{"formula": "aqueous conversion of [Sn(C2H8N2)(OH)]⁺ (distorted trigonal pyramidal, singlet, ligand bound by 2 amine N) to [Sn(C2H8N2)(OH)(H2O)]⁺ (seesaw, singlet, ligand bound by 2 amine N)", "case": "balanced by liquid water; ligand, in any protonation state: ethylenediamine", "xc": "LC-ωPBE-D3(BJ)/SMD//B3LYP-D4 with no outer waters", "remark": "not checked against measurements", "standard Gibbs energy change at 25 °C [kJ/mol]": 8.6}
{"formula": "cleavage of CH₄* into CH₃* and H* on IrAl(110) with Al/Ir termination and 7.8 preadsorbed CH₃ per nm²", "case": "periodic surface cell of 1.02 square nanometres", "xc": "r2SCAN+rVV10//rev-vdW-DF2", "remark": "the same calculation in rev-vdW-DF2 missed its lab check on clean surfaces' barriers; the barrier may be too high, as the path starts above the reactants' lowest state", "activation barrier from the adsorbed reactant [eV]": 1.58, "reverse activation barrier from the separately adsorbed products [eV]": 0.73, "energy of the transition state relative to the gas-phase reactant [eV]": 1.46, "energy of the transition state less that on the clean surface, both relative to the gas [eV]": 1.07}
{"formula": "N on O's site near the interface of SiO2 on the polar faces of Al0.25Ga0.75N", "case": "2.2 Å into the amorphous SiO2 from interface 1, the metal face, (0001), of Al0.25Ga0.75N against SiO2, at a site bonded to 2 Si", "xc": "TASK", "remark": "one site in one model; includes a wider rearrangement of the stack; the same calculation in HSE06 missed its lab check", "effective correlation energy U (charge +1) [eV]": -0.42, "effective correlation energy U (charge 0) [eV]": 0.54, "effective correlation energy U (charge -1) [eV]": 4.18}
{"formula": "non-crystalline In–Ga–Zn oxide with [In]:[Ga]:[Zn] = 1:4:1", "case": "O atom (bonded to 2 In and 2 Ga at 1.87 to 2.33 Å), defect-free quenched configuration #5", "xc": "LAK on r2SCAN geometries", "remark": "such values missed their lab check; a learned potential made the glass", "quadrupole coupling C_Q of ¹⁷O [MHz]": -2.64}
{"formula": "(10-10)-oriented β-Si₃N₄ covered by NH₂ and NH species at respective areal densities of 4.5 and 4.5 per nm²", "case": "etch step (*N)3Si(OH) + H2O(g) → (*N)2Si(OH)2 + *NH (H2O breaking the Si-N back bond, with a neighbouring group of the surface as the proton's relay), lateral cell size: 1.32 nm²", "xc": "r2SCAN+rVV10", "zero-point correction to the activation barrier (from the adsorbed state) [eV]": -0.08, "zero-point correction to the transition-state energy (relative to the separated reactants) [eV]": 0.01, "zero-point correction to the adsorption energy before reaction [eV]": 0.09, "zero-point correction to the reaction energy (from the separated reactants to the product) [eV]": 0.12}
{"formula": "Si DB backed by three N atoms near the GaN(1-100)/Si₃N₄ interface", "case": "distance from interface 2 into the amorphous Si₃N₄: 5.0 Å", "xc": "TASK", "remark": "one site in one model; the same calculation in HSE06 missed its lab check", "effective correlation energy U (charge 0) [eV]": 0.32}
{"formula": "triniobium aluminide (Nb₃Al)", "sg": "Pm-3n", "case": "unsupported (100) film with a thickness of 1.76 nm, made, 13 atomic planes, top and bottom surfaces both Al/Nb-terminated, 300 K, in-plane transport along the more conductive <100> direction", "xc": "DFT-r2SCAN", "remark": "not checked against measurements; magnetic here, unlike the bulk, perhaps spuriously; functionals differ widely on its moments", "ballistic conductance per width [G₀/nm]": 9.57, "ballistic conductance per cross-sectional area [×10¹⁵ S/m²]": 0.422, "ratio to the bulk's ballistic conductance per area": 0.438, "ratio to the bulk's conductivity (at the same constant relaxation time)": 0.273, "share of the ballistic conductance in the better-conducting spin channel [%]": 50}
{"formula": "an O vacancy with added H near the interface of monoclinic HfO2(001) on amorphous SiO2", "case": "1.5 Å into the monoclinic HfO2 from interface 1", "xc": "HISS", "remark": "one site in one model; shallow levels aren't counted; the passivant doesn't stay bonded at the defect; the defect moves or rebonds away from this site; includes a wider rearrangement of the stack; its depth differs with its charge", "stable charge with the Fermi level at the VBM of monoclinic HfO2 [e]": 3, "stable charge with the Fermi level at the CBM of monoclinic HfO2 [e]": -1}
{"formula": "vapor-phase oxidative insertion of the acetylacetonate complex Cu(acac) into CH₃CH₂I yielding Cu(C₂H₅)(acac)I", "case": "acac: acetylacetonate", "xc": "ωB97M-V//ωB97X-D3(BJ)", "remark": "this method missed its lab check on transition metals' reaction enthalpies", "reaction enthalpy at 298 K [kJ/mol]": -47.3, "Gibbs energy of reaction at 100 °C and 1 bar [kJ/mol]": 16.6, "Gibbs energy of reaction at 200 °C and 1 bar [kJ/mol]": 34.5, "Gibbs energy of reaction at 300 °C and 1 bar [kJ/mol]": 52.3, "Gibbs energy of reaction at 400 °C and 1 bar [kJ/mol]": 70.0}
{"formula": "transition state 3 in the aqueous-phase Ga–As scission of the GaAs model cluster Ga(OH)₂(H₂O)-AsH₂ by HF", "case": "6 further explicit waters, etchant at 1 mol/L, a path on which the metal first binds the new group; at this point: Ga-As breaks", "xc": "B3LYP-D4/C-PCM", "Ga-As distance (bond to the leaving group) [Å]": 3.041, "magnitude of the imaginary frequency [cm-1]": 37}
{"formula": "o-hafnium oxide", "sg": "Pca2₁", "case": "C_O-Zr_Hf complex, charge -1, spin 1/2, on the O site with 4 Hf at a mean 2.18 Å, about C1 symmetry, nucleus: O with 3 Hf at 2.08 to 2.12 Å, 4.26 Å from the atom with the most spin", "xc": "r2SCAN on HSE06 geometries", "remark": "this charge is never the stable one; the electron may be partly the host's own; in a test radical the isotropic part was over 25% off the all-electron value", "isotropic ¹⁷O hyperfine coupling a [MHz]": -10.7, "axial ¹⁷O hyperfine coupling b (A∥ = a + 2b) [MHz]": -3.15}
{"formula": "aqueous cleavage of the Si-O bond of Si(OH)3-OH by water (helped by acetic acid)", "case": "1 M etchant, 3 more waters treated explicitly, associative channel, distinct from the lowest-lying path found", "xc": "ωB97M-V/C-PCM//B3LYP-D4", "remark": "this method missed its lab check", "Gibbs energy barrier at 25 °C (largest rise from the reactants or any minimum reached first) [kJ/mol]": 88.3}
{"formula": "bare Cu(110)", "case": "ordered monolayer of the thiol C4H10S (R-SH → RS* + ½ H2, R = butyl), 3.72 molecules per nm², 1 per cell", "xc": "optB88-vdW on rev-vdW-DF2 geometries", "remark": "this kind of calculation missed its lab check; without the metal adatoms that real thiolates bind; such changes were mostly too negative; noisy by about 0.05 eV; a thicker slab binds a little more weakly", "change in work function on coating [eV]": -0.75}
{"formula": "Si at the Ir(111)/TiN(001) coincidence interface", "case": "solute coverage 1 atom per 1.02 nm², 16:11 coincidence cell, 4.3° rotation, TiN strained 3.6% and 0.3%", "xc": "DFT-PBEsol", "remark": "not checked against measurements; an idealized interface, with no sites tried inside the TiN", "segregation energy from a substitutional site in bulk Ir (negative if bound) (most stable site) [eV]": -0.58}
{"formula": "hydroxyl-covered (0001) face of alpha-Al₂O₃ with 15.3 bridged OH groups/nm²", "case": "band of the Al-O stretch of OH bonded to two Al and Hf (one mode per cell) at the reacting site after the step O-H* + HfI4 → O-HfI3* + HI, slab model with a cell area of 1.4 nm²", "xc": "r2SCAN+rVV10", "remark": "the product may have lower forms", "mean length of the stretching bonds [Å]": 1.861, "Cartesian force constant between the bond's two atoms (along the bond) [eV/Å²]": 6.8}
{"formula": "cubic SrTiO3", "sg": "Pm-3m", "case": "Ir on Ti's site", "xc": "r2SCAN with HSE06 band edges", "remark": "not converged with the cell's size; spin-orbit coupling matters here, and is left out; less sure for a partly filled d or f shell; the host's gap is unsure", "transition level above valence band (+3/+2) [eV]": 0.59, "transition level below conduction band (+3/+2) [eV]": 2.74}